Calculated properties

compound	symmetry	system	method	remark	result	experiment
CaFe2SiP	I4mm	neutral Ca vacancy (V_Ca), calculated in a cell of 25 atoms	MS1	doubtful: the cells may be in different spin or electronic states, so their differences needn't come from the stated change	electronic density of states near the Fermi level (within about 0.4 eV) 0.347 states/eV per atom; net μ_spin per cell 9.738 μ_B	-
RhAu2Bi4	C2/m	neutral Bi vacancy (V_Bi) (site 1 of 3), supercell size: 28 atoms, reference: pure elements	BLYP	doubtful: it includes the strain energy of another functional's geometry	defect formation energy 0.1 eV	-
L12 PtNi3	-	Mn substituting for Ni (Mn_Ni), sublattice concentration 1/24	HSE06 hybrid DFT	doubtful: the cell isn't fully relaxed	energy of substitution -2.3 eV	-
Sr3Mg4Y	P4/mmm	neutral Sr interstitial (Sr_i), calculated in a cell of 32 atoms	DFT (PBEsol)	-	electronic density of states near the Fermi level (within about 0.4 eV) 0.895 states/eV per atom	-
GaAlAs2	Pm	neutral Ga vacancy (site 1 of 3), 48-atom cell, from the pure elements	r2SCAN meta-GGA	-	defect formation energy 4.2 eV	-
BaSrTaNbO6	F-43m	-	DFT (PBEsol)	-	electronic density of states near the Fermi level (within about 0.4 eV) 0.249 states/eV per atom; highest Γ-point phonon frequency of the simulation cell 756.0 cm^-1; arithmetic mean of the Voigt and Reuss shear moduli 94.33 GPa; VRH Young's modulus 242.5 GPa; polycrystalline Poisson's ratio ν (Hill average) 0.286; aggregate compressional wave velocity V_P 6.526 km/s	-
Ni2ZnPb4	C2/m	-	r2SCAN meta-GGA	-	electronic density of states near the Fermi level (within about 0.4 eV) 0.461 states/eV per atom	-
Bi2ScAlO6	R3	-	DFT (PBEsol)	-	formation energy from the elements -2.3 eV/atom	-
NiCdF6	R-3	neutral Ni vacancy, 32-atom cell	r2SCAN meta-GGA	-	net μ_spin per cell 4 μ_B; maximum spin magnetic moment on a single atom 0.695 μ_B	-
fcc La	-	-	DFT (PBEsol)	-	polycrystalline Poisson's ratio ν (Hill average) 0.189; aggregate compressional wave velocity V_P 2.885 km/s; v_t (polycrystal) 1.786 km/s; Debye temperature from elastic wave velocities 181.4 K	Poisson's ratio 0.28 (fcc, polycrystal, derived from measured elastic moduli), Debye temperature 132 K (fcc); La (P63/mmc): transverse speed of sound 1.486 km/s (293 K); La (hexagonal, P63/mmc): longitudinal speed of sound 2770 m/s (293 K)
WAl (110) surface	Fd-3m	8.8 Å slab	HSE06 hybrid DFT	doubtful: it includes the strain energy of another functional's geometry	E_surf 2.4 J/m^2	-
BeCu3S4	P-43m	-	HSE06 hybrid DFT	doubtful: it includes the strain energy of another functional's geometry	formation energy from the elements -0.3 eV/atom	-
GaAl4P2Sb3	Cm	-	SCAN0	-	calculated maximum bandgap in the neighbourhood of the Fermi energy 2.142 eV; calculated gap between the highest occupied and lowest unoccupied levels 2.142 eV	-
Cd6S4SeTe	P1	Al substituting for Cd (Al_Cd) (next to 2 S, 1 Se and 1 Te), sublattice concentration 1/12	PET-OMat-S (machine-learned potential)	-	energy of substitution -0.1 eV	-
FeB	Cmcm	Ni substituting for Fe, 1 in 12	AM05	doubtful: the result may owe much to the strain of another method's geometry	net μ_spin per cell 15.49 μ_B; maximum spin magnetic moment on a single atom 1.557 μ_B	-
Sc2InS	R3m	-	r2SCAN meta-GGA	-	mean atomic volume 21 Å³ per atom	-
Y4CNO2	I4/mmm	neutral C vacancy, 32-atom cell, from the pure elements	PET-MAD-S 1.6 (machine-learned potential)	-	defect formation energy 2.0 eV	-
Sc2Te3	R-3	-	SevenNet-l3i5 (machine-learned potential)	-	bulk modulus K 29 GPa	-
MnRhPtAl (110) surface	F-43m	6.4 Å slab	DFT (PBEsol)	-	electronic density of states near the Fermi level (within about 0.2 eV) 0.649 states/eV per atom; spin polarisation of the electronic states near the Fermi level -4.03 %; maximum spin magnetic moment on a single atom 3.823 μ_B	-
Ti2Ni3Si4	Cmce	-	DFT (PBEsol)	without LO-TO splitting	ω_max(Γ) 497 cm^-1	-
Zr2CoAl8	P4/mmm	neutral Zr interstitial (Zr_i), supercell size: 33 atoms, reference: pure elements	DFT (PBEsol)	-	defect formation energy 1.6 eV	-
Ti8CN3	P-4m2	neutral N vacancy (V_N) (site 2 of 2), calculated in a cell of 24 atoms	r2SCAN meta-GGA	-	electronic density of states near the Fermi level (within about 0.4 eV) 0.651 states/eV per atom	-
ordered Sr0.375Ca0.625	Cmmm	Hf substituting for Ca (Hf_Ca) (site 2 of 3), sublattice concentration 1/20	optB88-vdW	-	electronic density of states near the Fermi level (within about 0.4 eV) 1.376 states/eV per atom	-
Cd2ZnSSe2 (110) surface	Cmc21	18.6 Å slab	HSE06 hybrid DFT	-	conduction band minimum below the vacuum level 4.4 eV	-
Cu3AgHg2Sn2Te8	C2	-	PET-MAD-S 1.6 (machine-learned potential)	-	mean atomic volume 31 Å³ per atom	-
KNaTeBr6	P312	(11-20) surface, 14.7 Å film	r2SCAN+rVV10	-	conduction band minimum below the vacuum level 4.9 eV	-
PbGeTeO6 (11-20) surface	P312	7.7 Å slab	SevenNet-0 (machine-learned potential)	-	E_surf 0.8 J/m^2	-
PtAg8	I4/mmm	Pd substituting for Ag (Pd_Ag) (next to 10 Ag and 2 Pt), sublattice concentration 1/24	r2SCAN+SOC	doubtful: it includes the strain energy of another functional's geometry	energy of substitution -0.2 eV	-
DyAgPb	P63mc	-	HISS	-	calculated bandgap energy 0.0 eV	-
Pt2Ni8Ga	C2/m	(110) surface, 3.5 Å film	r2SCAN meta-GGA	-	E_surf 2.3 J/m^2	-
In4AlN3P2 (11-20) surface	R3m	7.3 Å slab	HISS+SOC	doubtful: this k-mesh is coarse for a metal	ionization energy 5.7 eV	-
Mo6S7Br	P1	close dopant pair	BEEF-vdW	doubtful: it includes the strain energy of another functional's geometry	energy of the pair relative to the two isolated defects 0.542 eV	-